First-principles data

a-Al$_2$O$_3$ (7.2 OH/nm²), reaction O-H* + MoO2Cl2 → O-MoO2Cl* + HCl at a full inhibitor layer of HCOOH (bound by HCOOH + OH* → CHO2* + H2O; 4.5 per nm²), 1.11 nm² supercell, gas pressure 10 Pa | transition-state theory on optB88-vdW//r2SCAN+rVV10 (remark: not checked against measurements; an unconfirmed saddle; one patch of a glass that a learned potential made; the slab has a lower form; with estimated vibrations) | activation energy of the reaction from the adsorbed state, from the local Arrhenius slope at 400 °C 1.82 eV | log10 of the forward rate constant from the adsorbed state (s⁻¹) at 400 °C -0.4 | log10 k$_r$ (reverse reaction, k$_r$ in s⁻¹) at 400 °C 10.9 | log10 of the reactive sticking coefficient at 400 °C -10.5
amorphous 1:3:2 indium-gallium-zinc oxide, Ga atom (neighbours O at 1.82, 1.82 and 1.83 Å; nearest metal Zn at 2.84 Å; 1.92 Å from the defect) with the most spin in its sphere at an O vacancy (charge +1; the missing O was bonded to 2 Ga and 1 Zn; nearest metals Ga at 1.8 Å, Ga at 1.9 Å, Zn at 2.7 Å, Ga at 3.5 Å and Zn at 3.6 Å) | LAK on r2SCAN geometries (remark: a learned potential made the glass; this form is never the stable one in HSE06) | s-projected atomic spin population (PAW sphere) 0.050 electrons | p contribution to the atom's net spin in its projector augmented-wave (PAW) sphere 0.073 electrons | spin-up minus spin-down d occupation in the atom's PAW sphere 0.010 electrons
a 6-atom W cluster on bare TiC(100), lowest flat-lying form | r2SCAN+rVV10 | minimum W–W distance within the cluster 2.37 Å | nearest-neighbor distance to a surface C atom 1.97 Å | Bader net charge on the supported cluster (positive = electron-deficient) 1.25 e | μ$_{spin}$(cluster), Hirshfeld 3.4 μ_B | cluster/support interaction energy with the isolated cluster kept at its adsorbed geometry (positive for attraction) 18.65 eV
solution-phase reaction H$_2$O$_2$ + Si(SiH$_3$)$_3$(OSiH$_3$) → H$_2$O + Si(SiH$_3$)$_2$(OSiH$_3$)$_2$ (solvent: water), 1 molar in pure water, molecules treated as undissociated, explicit solvent omitted | ωB97M-V/SMD//B3LYP-D4 (remark: checked against only a few measurements) | G(products) − G(reactants) at 25 °C -517.2 kJ mol⁻¹ | electronic reaction energy ΔE -532.4 kJ mol⁻¹
amorphous InGaZnO4 with 6.9 OH per nm², reaction HfCl4 → HfCl3* + Cl* at a full inhibitor layer of butanethiol (bound by BuSH + OH* → C4H9S* + H2O; 5.2 per nm²), 1.16 nm² cell | rev-vdW-DF2//r2SCAN+rVV10 (remark: not checked against measurements; a surface atom is drawn up, over an unknown barrier; one patch of a glass that a learned potential made; the slab has a lower form; the top may be a constrained point on the way into the layer) | transition-state level, with the zero of energy at the separated reactants 0.92 eV | ΔE‡ shift of the TS level by the inhibitor (inhibited − uninhibited, best site on each) 2.43 eV
a-SiO$_2$ (4.1 OH/nm²), reaction Ru(C6H6)(chd) → Ru(C6H6)* + chd (with further changes of bonds; Ru(C6H6)(chd) = (benzene)(1,3-cyclohexadiene)ruthenium), lateral cell area: 1.45 nm² | HSE06-D3(BJ)//r2SCAN+rVV10 (remark: r2SCAN+rVV10 missed its lab check on barriers; a lower path may exist; one patch of a glass that a learned potential made; other bonds change too; the products lie above the transition state; the slab has a lower form) | activation barrier from the adsorbed state 1.91 eV | transition-state level, with the zero of energy at the separated reactants 0.72 eV
Ge–Si bond oxidation in GeH(SiH$_3$)(OH)-SiH$_3$ (SiGe cluster model) by aqueous H$_2$O$_2$, multistep oxidation in 1 M etchant with 3 extra explicit solvent waters | LC-ωPBE-D3(BJ)/SMD//B3LYP-D4 (remark: this method missed its lab check; ωB97M-V's barriers for Ge and SiGe are far above those from measured etch rates) | effective activation Gibbs energy at 25 °C (maximum rise above the lowest preceding minimum, reactants included) 122.4 kJ mol⁻¹ | log10 of the pseudo-first-order Eyring rate constant per bond in s⁻¹ at 25 °C and 1 mol/L etchant -8.6
zinc-blende GaAs in F-43m, interstitial H next to interstitial H, charge 0, atom: As with 4 Ga at 2.45 to 2.48 Å, 2.8 Å from the defect | PBEsol ΔSCF on r2SCAN geometries (remark: such values missed their lab check; one k-point can split like atoms by about 0.3 eV) | binding-energy shift of the As 3d photoemission peak from its position in the defect-free material -0.04 eV